| Formula | Space group | Method | Remark | Result |
|---|---|---|---|---|
| monoclinic GaAlIn₂S₆ | Cm | MACE-MPA-0+D3(BJ) (machine-learned potential) | - | bulk elastic modulus 61 GPa |
| tetragonal AlScBi₂O₆ | P4/mmm | LAK | doubtful: it includes the strain energy of another functional's geometry | E<sub>form</sub> -2.2 eV atom⁻¹ |